Task: estimate the r2SCAN+U shifted to the HSE06 gap result for sodium magnesium vanadium chloride (NaMgVCl6) in P-31c.
Answer: optical absorption edge at 1 μm⁻¹ (direct transitions only) 3.03 eV, computed absorption onset energy minus bandgap 0.17 eV, optical absorption edge at 10 μm⁻¹ (direct transitions only) 4.57 eV, optical absorption coefficient for vertical transitions at a wavelength of 589 nm 0.00 per μm and photovoltaic efficiency limit of a 0.5 μm film from direct optical transitions 2.2 %

Q: What does r2SCAN shifted to the HSE06 gap give for silver mercury fluoride (AgHgF4) in I4/mcm?
A: The optical absorption edge at 1 μm⁻¹ (direct transitions only) is 2.98 eV, the computed absorption onset energy minus bandgap is 0.02 eV, the optical absorption edge at 10 μm⁻¹ (direct transitions only) is 3.01 eV, the optical absorption coefficient for vertical transitions at a wavelength of 589 nm is 0.00 per μm and the photovoltaic efficiency limit of a 0.5 μm film from direct optical transitions is 2.8 %.

Q: What does r2SCAN+rVV10 shifted to the HSE06 gap give for C6H10O2S in Pnma?
A: The optical absorption edge at 1 μm⁻¹ (direct transitions only) is 5.99 eV, the computed absorption onset energy minus bandgap is 0.13 eV, the optical absorption edge at 10 μm⁻¹ (direct transitions only) is 6.06 eV, the optical absorption coefficient for vertical transitions at a wavelength of 589 nm is 0.00 per μm and the photovoltaic efficiency limit of a 0.5 μm film from direct optical transitions is 0.0 %.

Q: What does r2SCAN+U shifted to the HSE06 gap give for cerium nickel uranium oxide (CeNiUO6) in P-31c?
A: The optical absorption edge at 1 μm⁻¹ (direct transitions only) is 3.12 eV, the computed absorption onset energy minus bandgap is 0.11 eV, the optical absorption edge at 10 μm⁻¹ (direct transitions only) is 3.19 eV, the optical absorption coefficient for vertical transitions at a wavelength of 589 nm is 0.00 per μm and the photovoltaic efficiency limit of a 0.5 μm film from direct optical transitions is 3.5 %.